## polar orthorhombic (Pca21) Hf0.5Zr0.5O2 with Zn on 3.12% of the cation sites and compensating vacancies on 1.56% of the O sites, (001) film at -2% biaxial strain, one quasi-random Zr16Hf15ZnO63 cell, single domain, axis 1 the long one and 3 along the polarization as counted from fluorite
r2SCAN+rVV10 results
remark: not checked against measurements
piezoelectric charge constant d33,f of a clamped film, perpendicular to the film plane: -1.85 pm/V

## Pca2₁ ZrO₂ with 12.5% Sb on cation sites, compensated by vacancies on 3.12% of O sites, cell and ions relaxed to zero stress, single Zr₂₈Sb₄O₆₂ SQS cell, single-domain state, 1 along the long axis, 3 along P measured from the fluorite phase
r2SCAN+rVV10 results
remark: not checked against measurements; functionals disagree widely
d33,f (clamped film, along c): -9.02 pm/V

## w-ZnO:Mg with Mg at 50% of cation sites, (0001) film, equibiaxial strain -2%, one SQS realization (Zn₂₄Mg₂₄O₄₈), single polarization domain
r2SCAN+rVV10 results
remark: this method missed its lab check
piezoelectric charge constant d33,f of a clamped film, perpendicular to the film plane: 5.25 pm/V

## w-GaN:Y with Y at 33.3% of cation sites, (0001) film, equibiaxial strain +1%, one SQS realization (Ga₃₂Y₁₆N₄₈), single polarization domain
DFT (r2SCAN) results
remark: the same calculation in r2SCAN+rVV10 missed its lab check
piezoelectric charge constant d33,f of a clamped film, perpendicular to the film plane: 9.65 pm/V

## polar orthorhombic (Pca21) Hf₀.₅Zr₀.₅O₂ with Ge on 6.25% of the cation sites, (001) film, 0% biaxial strain, Hf₁₅Zr₁₅Ge₂O₆₄ SQS cell, single domain, axis 1 = long axis, axis 3 ∥ P (fluorite reference)
r2SCAN+rVV10 results
remark: not checked against measurements
piezoelectric charge constant d33,f of a clamped film, perpendicular to the film plane: -4.55 pm/V

## wurtzite-type AlN with zinc substituted on 16.7% and hafnium on 16.7% of the cation sites, (0001) film, equibiaxial strain +1%, one SQS realization (Al₃₂Zn₈Hf₈N₄₈), single polarization domain
DFT-LDA results
remark: the same calculation in r2SCAN+rVV10 missed its lab check
piezoelectric charge constant d33,f of a clamped film, perpendicular to the film plane: 11.53 pm/V

## Pca2₁ Hf₀.₅Zr₀.₅O₂ with 3.12% Mg on cation sites, compensated by vacancies on 1.56% of O sites, (001) film, -2% biaxial strain, Zr₁₆Hf₁₅MgO₆₃ SQS cell, single domain, axis 1 = long axis, axis 3 ∥ P (fluorite reference)
DFT-LDA results
remark: not checked against measurements; functionals disagree widely
piezoelectric charge constant d33,f of a clamped film, perpendicular to the film plane: -1.90 pm/V

## wurtzite GaN with Sc on 16.7% of the cation sites, (0001) film at -3% biaxial strain, one quasi-random Ga40Sc8N48 cell, single domain
r2SCAN+rVV10 results
remark: this method missed its lab check
piezoelectric charge constant d33,f of a clamped film, perpendicular to the film plane: 1.49 pm/V

## w-Al₀.₇₅Sc₀.₂₅N:Ga with Ga at 8.33% of cation sites, (0001) film, equibiaxial strain 0%, one SQS realization (Al₃₂Sc₁₂Ga₄N₄₈), single polarization domain
DFT (r2SCAN) results
remark: the same calculation in r2SCAN+rVV10 missed its lab check
piezoelectric charge constant d33,f of a clamped film, perpendicular to the film plane: 7.97 pm/V

## polar orthorhombic (Pca21) HfO2 with Al on 6.25% of the cation sites and Ta on 6.25% of the cation sites, (001) film at 0% biaxial strain, one quasi-random Hf28Al2Ta2O64 cell, single domain, axis 1 the long one and 3 along the polarization as counted from fluorite
r2SCAN+rVV10 results
remark: not checked against measurements
piezoelectric charge constant d33,f of a clamped film, perpendicular to the film plane: -3.77 pm/V

## Pca2₁ Hf₀.₅Zr₀.₅O₂ with 6.25% Ga on cation sites, compensated by vacancies on 1.56% of O sites, (001) film, 0% biaxial strain, Hf₁₅Zr₁₅Ga₂O₆₃ SQS cell, single domain, axis 1 = long axis, axis 3 ∥ P (fluorite reference)
DFT (PBEsol) results
remark: not checked against measurements
piezoelectric charge constant d33,f of a clamped film, perpendicular to the film plane: -3.10 pm/V

## w-GaN:Sc with Sc at 33.3% of cation sites, (0001) film, equibiaxial strain -1%, one SQS realization (Ga₃₂Sc₁₆N₄₈), single polarization domain
DFT (PBEsol) results
remark: the same calculation in r2SCAN+rVV10 missed its lab check
piezoelectric charge constant d33,f of a clamped film, perpendicular to the film plane: 5.52 pm/V

## polar orthorhombic (Pca21) HfO₂ with Ce on 12.5% of the cation sites, (001) film, +2% biaxial strain, Hf₂₈Ce₄O₆₄ SQS cell, single domain, axis 1 = long axis, axis 3 ∥ P (fluorite reference)
DFT (r2SCAN) results
remark: not checked against measurements
piezoelectric charge constant d33,f of a clamped film, perpendicular to the film plane: -7.01 pm/V

## wurtzite AlN with Sc on 41.7% of the cation sites, (0001) film at +1% biaxial strain, one quasi-random Al28Sc20N48 cell, single domain
DFT-LDA results
remark: not checked against measurements; functionals disagree widely
piezoelectric charge constant d33,f of a clamped film, perpendicular to the film plane: 36.54 pm/V

## polar orthorhombic (Pca21) ZrO2 with Sc on 6.25% of the cation sites and compensating vacancies on 1.56% of the O sites, (001) film at +3% biaxial strain, one quasi-random Zr30Sc2O63 cell, single domain, axis 1 the long one and 3 along the polarization as counted from fluorite
DFT-LDA results
remark: not checked against measurements
piezoelectric charge constant d33,f of a clamped film, perpendicular to the film plane: -7.47 pm/V

## wurtzite AlN with Mg on 8.33% of the cation sites and Hf on 8.33% of the cation sites, (0001) film at -1% biaxial strain, one quasi-random Al40Mg4Hf4N48 cell, single domain
DFT (PBEsol) results
remark: the same calculation in r2SCAN+rVV10 missed its lab check
piezoelectric charge constant d33,f of a clamped film, perpendicular to the film plane: 5.75 pm/V

## orthorhombic Pca2₁ ZrO₂, biaxially strained (+3%) (011) film, monodomain state, direction 1 the long axis and direction 3 the polar axis, with P measured from fluorite
r2SCAN+rVV10 results
remark: not checked against measurements
piezoelectric charge constant d33,f of a clamped film, perpendicular to the film plane: -3.84 pm/V

## polar orthorhombic (Pca21) HfO₂ with Sn on 6.25% of the cation sites, (001) film, -2% biaxial strain, Hf₃₀Sn₂O₆₄ SQS cell, single domain, axis 1 = long axis, axis 3 ∥ P (fluorite reference)
r2SCAN+rVV10 results
remark: not checked against measurements
piezoelectric charge constant d33,f of a clamped film, perpendicular to the film plane: -2.09 pm/V

## wurtzite-type AlN with zinc substituted on 16.7% and titanium on 16.7% of the cation sites, (0001) film, equibiaxial strain -1%, one SQS realization (Al₃₂Zn₈Ti₈N₄₈), single polarization domain
DFT-LDA results
remark: the same calculation in r2SCAN+rVV10 missed its lab check
piezoelectric charge constant d33,f of a clamped film, perpendicular to the film plane: 4.79 pm/V

## polar orthorhombic (Pca21) ZrO2 with Ga on 6.25% of the cation sites and compensating vacancies on 1.56% of the O sites, (001) film at +1% biaxial strain, one quasi-random Zr30Ga2O63 cell, single domain, axis 1 the long one and 3 along the polarization as counted from fluorite
DFT (PBEsol) results
remark: not checked against measurements
piezoelectric charge constant d33,f of a clamped film, perpendicular to the film plane: -4.46 pm/V

## Pca2₁ ZrO₂ with 6.25% Er on cation sites, compensated by vacancies on 1.56% of O sites, (001) film, 0% biaxial strain, Zr₃₀Er₂O₆₃ SQS cell, single domain, axis 1 = long axis, axis 3 ∥ P (fluorite reference)
DFT-LDA results
remark: not checked against measurements
piezoelectric charge constant d33,f of a clamped film, perpendicular to the film plane: -4.32 pm/V

## polar orthorhombic (Pca21) ZrO2 with Sr on 3.12% of the cation sites and compensating vacancies on 1.56% of the O sites, (111) film at -3% biaxial strain, one quasi-random Zr31SrO63 cell, single domain, axis 1 the long one and 3 along the polarization as counted from fluorite
DFT (r2SCAN) results
remark: not checked against measurements
piezoelectric charge constant d33,f of a clamped film, perpendicular to the film plane: -7.16 pm/V

## wurtzite AlN with In on 8.33% of the cation sites, (0001) film at +3% biaxial strain, one quasi-random Al44In4N48 cell, single domain
DFT (PBEsol) results
remark: the same calculation in r2SCAN+rVV10 missed its lab check
piezoelectric charge constant d33,f of a clamped film, perpendicular to the film plane: 8.09 pm/V

## Pca2₁ ZrO₂ with 6.25% In on cation sites, compensated by vacancies on 1.56% of O sites, (111) film, -2% biaxial strain, Zr₃₀In₂O₆₃ SQS cell, single domain, axis 1 = long axis, axis 3 ∥ P (fluorite reference)
DFT-LDA results
remark: not checked against measurements
piezoelectric charge constant d33,f of a clamped film, perpendicular to the film plane: -3.27 pm/V